DFT results

## tetragonal iron trialuminide (P42/mnm)
r2SCAN results
mh (∥ ab): 0.85 m_e
c-axis hole effective mass: 0.39 m_e

## triclinic C12H14O2 (P-1)
r2SCAN+rVV10 results
elastic modulus c24: 5.7 GPa
elastic modulus c25: 0.2 GPa
elastic modulus c26: -3.5 GPa
elastic modulus c34: 8.1 GPa
elastic modulus c35: 10.6 GPa
elastic modulus c36: 6.0 GPa